Computed values

Task: estimate the PBE0-D4//rev-vdW-DF2 result for gaseous Zn2(S2CNEt2)4 in the saturated vapor over solid Zn2(S2CNEt2)4 (molecular solid crystallizing in P21/c, primitive cell containing 2 formula units) (remark: the same calculation in rev-vdW-DF2 missed its lab check on differences between like compounds; melting and decomposition are ignored; this method overstates metal-organics' vapor pressures, on average over tenfold).
Answer: amount fraction at the temperature at which the equilibrium vapour pressure is 1 Torr 4.1e-05